DFT results

When the reaction O-H* + Hf(NMe2)4 → O-Hf(NMe2)3* + HNMe2 (Hf(NMe2)4 = tetrakis(dimethylamido)hafnium) at a full inhibitor layer of acetic acid (bound by AcOH + OH* → C2H3O2* + H2O; 0.7 per nm²) on SiOCH, modeled as methylated amorphous SiO₂ with 2.8 Si-CH₃ and 1.4 OH per nm² (surface cell area 1.45 nm², p = 10 Pa) is calculated with transition-state theory on rev-vdW-DF2//r²SCAN+rVV10 (remark: not checked against measurements; one patch of a glass that a learned potential made; the slab may have a lower form; with estimated vibrations), the Ea,des of the gaseous product at 250 °C (Arrhenius) is 0.51 eV and the log10 k_des (k_des in s⁻¹) for the gaseous product at 250 °C is 12.8.
When the reaction NH2* + CF3COOH → O2CCF3* + NH3 on amorphous Si3N4 with 4.3 NH2 and 4.3 NH per nm² (1.16 nm² cell, gas at 10 Pa) is calculated with transition-state theory on optB88-vdW//r²SCAN+rVV10 (remark: not checked against measurements; its edge-sharing tetrahedra may be unusually reactive; one patch of a glass that a learned potential made; the slab has a lower form), the Ea,des of the gaseous product at 250 °C (Arrhenius) is 0.42 eV and the log10 k_des (k_des in s⁻¹) for the gaseous product at 250 °C is 11.0.